Computed values

| Formula | System | Theory | Remark | ¹⁷O NMR quadrupolar coupling parameter C_Q [MHz] | Quadrupole asymmetry parameter η |
|---|---|---|---|---|---|
| a-InGaZnO4 obtained at a quenching rate of 3 K ps⁻¹ | O atom (bonded to 1 In, 1 Ga and 2 Zn; to 1 In, 1 Ga and 1 Zn without the defect; 3.11 Å from the defect) at an O vacancy holding two H (charge 0; as two H on metals; the missing O was bonded to 1 In, 1 Ga and 1 Zn; nearest metals Zn at 2.1 Å, In at 2.1 Å, Zn at 2.7 Å, Ga at 3.0 Å and Ga at 3.1 Å) | r²SCAN | such values missed their lab check; a learned potential made the glass | 4.10 | 0.47 |